First-principles data

compound & symmetry & system & functional & hole mass (harmonic mean over directions) [m_e] & energy relative to the unstrained cell [meV/atom] & mean in-plane stress, positive in tension [GPa] \\
\hline
Al4PAs3 & Pmm2 & +0.75% biaxial strain in the (001) plane & RPBE & 0.256 & 0.870 & 0.807 \\